monoclinic ZrO2 in P21/c, Se on O's site, on the O site with 3 Zr neighbours at a mean 2.09 Å, net spin 1 μB at charge +1 and 0 μB at charge 0; DD-r2SCAN (remark: it has rearranged away from the named sites; one charge is never the lowest (negative U); such values missed their lab check); emission width at 0 K (electron capture at charge +1): 0.56 eV
diamond cubic silicon, Te_Si–O_i complex, M_tot = 1 μ_B at q = +1, M_tot = 0 μ_B at q = 0; DD-r2SCAN (remark: depends on the cell's size; such values missed their lab check); emission width at 0 K (electron capture at charge +1): 0.04 eV; emission width at 0 K (hole capture at charge 0): 0.04 eV